1. Si transport along the Σ9 (221) symmetric [1-10]-tilt grain boundary in face-centered cubic Rh: DFT (PBEsol) (remark: the same calculation in r2SCAN missed its lab check) segregation energy from its most stable site in bulk Rh (negative if bound) -0.56 eV